First-principles data

## alpha-MnS
PBE results
net magnetization: 2.50 μB per atom

## trigonal Li3NiCu5Ge3 in P3m1
derived from the RPA on formation and cohesion (on PBEsol's orbitals) results
ΔEf per Li atom (RPA): -0.85 eV